Simulation summary

At the DFT (r2SCAN) level, Co substituting for Al at the Σ7 (321)[-111] symmetric tilt grain boundary in CsCl-type RuAl (substituting on the most compressed Al site, one solute atom per 1.00 nm²) (remark: not checked against measurements) shows a segregation energy from substitutional solution in the RuAl bulk (negative when the solute is bound) of -0.22 eV.
At the DFT (r2SCAN) level, substitutional Si on the Al site at the RuAl(110)/Ti(0001) coincidence interface (Al-site substitution (most open site), one solute atom every 1.26 nm², 10:18 lattice match of surface cells, rotated 5.3°, Ti under -2.2% and -4.2% strain) (remark: not checked against measurements; an idealized interface, with no sites tried inside the Ti; a lower structure may exist; a lower, rearranged form isn't counted) shows a segregation energy from substitutional solution in the RuAl bulk (negative when the solute is bound) of 0.06 eV.
At the DFT-PBEsol level, Mn substituting for Ru at the coincidence interface of RuAl(110) with Si-terminated 3C-SiC(111) (one solute atom per 1.64 nm², matched at 13:20 surface cells, rotated by 16.1°, SiC strained by 0.8% and -1.3%) (remark: not checked against measurements; an idealized interface, with no sites tried inside the SiC) shows a segregation energy at the most stable site, relative to a substitutional site in bulk RuAl (negative = favorable segregation) of -0.17 eV.
At the DFT (r2SCAN) level, Mg substituting for Ru at the coincidence interface of RuAl(110) with Ti-terminated TiN(111) (substituting for Ru 3.3 Å from the interface plane, one solute atom per 1.64 nm², matched at 13:21 surface cells, rotated by 11.3°, TiN strained by 1.7% and -1.2%) (remark: not checked against measurements; an idealized interface, with no sites tried inside the TiN) shows a segregation energy from substitutional solution in the RuAl bulk (negative when the solute is bound) of 0.02 eV.